At the LDA on r²SCAN+rVV10 geometries level, a free-standing (01-12) film of 8 cation layers cut from α (corundum, R-3c) Al2O3 (indexed on a 4.8 × 4.8 × 13.0 Å cell, with 3 H2O taken up on each face per 24 Å² cell) (remark: not checked against measurements) shows an energy relative to the bulk α (corundum, R-3c) phase and free H2O at 0 K of -244.0 meV per cation.